Computed values

1. gas-phase dissociative electron attachment e⁻ + MoO2(acac)2 → MoO(acac)2⁻ + O, acac: acetylacetonato: ωB97M-V//ωB97X-D3(BJ) (remark: not checked against measurements; a ground state's spin is unsure) thermodynamic energy threshold E_thr at 0 K 4.71 eV
2. the gas-phase dissociative electron attachment e⁻ + Mo(O)EtCl → Mo(O)Et + Cl⁻: ωB97M-V//ωB97X-D3(BJ) (remark: not checked against measurements; a ground state's spin is unsure) thermodynamic energy threshold E_thr at 0 K 1.11 eV
3. reaction HNO(g) + e⁻ → NH⁺(g) + O(g) + 2e⁻: ωB97M-V//ωB97X-D3(BJ) (remark: not checked against measurements; a ground state's spin is unsure) thermodynamic energy threshold E_thr at 0 K 18.54 eV
4. gas-phase dissociative electron attachment e⁻ + Ti(MeCp)Br3 → Ti(MeCp)Br2⁻ + Br: PBE0-D3(BJ)//ωB97X-D3(BJ) (remark: not checked against measurements) thermodynamic energy threshold E_thr at 0 K 1.38 eV